Computed values

compound & system & theory & remark & isotropic ²⁷Al hyperfine coupling a [MHz] & axial ²⁷Al hyperfine coupling b (A∥ = a + 2b) [MHz] \\
\hline
w-aluminum nitride & substitutional Pt impurity at the Al site, charge +2, spin 1/2, about Cs symmetry, nucleus: Al with 4 N at 1.86 to 1.90 Å, 3.23 Å from the atom with the most spin, mean of 2 alike & PBEsol on HSE06 geometries & the isotropic part lacks core polarization & 7.34 & 1.89 \\